Calculated properties

tantalum titanium tin sulfide TaTi₂SnS₈ [C2/m], neutral sulfur-site vacancy (site 3 of 4), 24-atom cell, chemical potentials of the pure elements
functional: TM
remark: doubtful: it includes the strain energy of another functional's geometry
E_f: 1.92 eV

palladium selenide Pd₄Se [Fdd2]
functional: PBEsol
electronic DOS in a window of about ±0.4 eV centered on the Fermi energy: 0.715 states/eV per atom

terbium iridium boride TbIr₂B₂ [Fddd], (100) surface plane, 4.4 Å thin film
functional: PBEsol
net magnetic moment μ: 1.20 μB per atom

GaNaGeO₄ [I4̄]
functional: B3PW91
calculated largest Eg near the Fermi energy: 5.508 eV
calculated ε(lowest unoccupied) − ε(highest occupied): 5.508 eV

Mo3Re2S10 [Cm], neutral Mo vacancy (site 1 of 3), 30-atom cell
functional: HSEsol+SOC
remark: doubtful: the average over energy may be far from the value at the Fermi level itself, and can even change the other way
electronic DOS in a window of about ±0.4 eV centered on the Fermi energy: 0.159 states/eV per atom

titanium molybdenum nitride TiMo₇N₈ [P6̄m2], carbon at the nitrogen position (site 4 of 4), doped with 12.5% carbon
functional: r²SCAN
electronic DOS in a window of about ±0.4 eV centered on the Fermi energy: 0.431 states/eV per atom

L12 Tl₃Y
functional: HSE06
remark: doubtful: it includes the strain energy of another functional's geometry
formation enthalpy: -0.31 eV/atom

La2ScTiO6 [P21/c]
functional: r²SCAN+D3(BJ)-ATM
remark: doubtful: it includes the strain energy of another functional's geometry
formation enthalpy: -3.71 eV/atom

CuI₂Br [P2₁/m], (110) surface plane, 11.2 Å thin film
functional: PBEsol+D3
remark: doubtful: it includes the strain energy of another functional's geometry
E_surf: 0.30 J/m^2

hafnium tin selenide Hf₂SnSe₆ [C2/m], two-dimensional structure, 2 layers thick
functional: HSE06+D3
EA: 5.29 eV

Pb₇S₅Se₂ [C2/m], tin at the lead position (site 1 of 4), 1 out of 21
functional: PBEsol
substitution energy E_sub: 0.23 eV

radium palladium oxide Ra₂PdO₃ [Immm], (001) surface plane, 6.7 Å thin film
functional: HSE12s
calculated bandgap energy: 2.07 eV

intermetallic Ag₇Cu [Cmmm], (100) surface plane, 11.7 Å thin film
functional: optPBE-vdW
remark: doubtful: it includes the strain energy of another functional's geometry
E_surf: 1.05 J/m^2

Rb2NaLaF6 [I4/m], (100) surface, 9.5 Å film
functional: HSE06
calculated bandgap energy: 6.43 eV

intermetallic Ir₅RhSn₈ [P1]
functional: PBEsol
electronic DOS in a window of about ±0.4 eV centered on the Fermi energy: 0.545 states/eV per atom
ΔH_mix relative to Rh₃Sn₄ (C2/m) and Ir₃Sn₄ (C2/m): -1.724 meV per atom

strontium copper selenide SrCu₂Se₂ [P3̄m1]
functional: HSE06
average electron effective mass: 0.15 mₑ